Compound	Symmetry	Method	V/N [Å³ per atom]
NiPtAl<sub>2</sub>	No. 123	DFT-LDA	12.8